First-principles data

* Na$_{3}$GaI$_{4}$ (#139): HSE06 calculated min. direct gap 2.765 eV